crystal, theory, remark, common logarithm of an upper bound on the high-pressure-limit rate constant in s⁻¹ at 200 °C, common logarithm of an upper bound on the high-pressure-limit rate constant in s⁻¹ at 300 °C, common logarithm of an upper bound on the high-pressure-limit rate constant in s⁻¹ at 400 °C
gas-phase reaction SiH2(SMe2) → SiH2 + Me2S, a collision-limit estimate on PBE0-D3(BJ), not checked against measurements, 2.7, 5.2, 6.9
gas-phase reaction Zr(OiPr)4 → Zr(OiPr)3 + OiPr, a collision-limit estimate on r2SCAN-D4//PBE0-D3(BJ), not checked against measurements, -29.9, -21.1, -14.8
the gas-phase reaction SnCl2(NH2)2 → SnCl(NH2)2 + Cl, a collision-limit estimate on r2SCAN-D4//PBE0-D3(BJ), not checked against measurements, -21.9, -15.1, -10.3
gas-phase reaction HfCl3(OSiH3) → HfCl2(OSiH3) + Cl, a collision-limit estimate on PBE0-D3(BJ), not checked against measurements, -37.7, -28.0, -21.1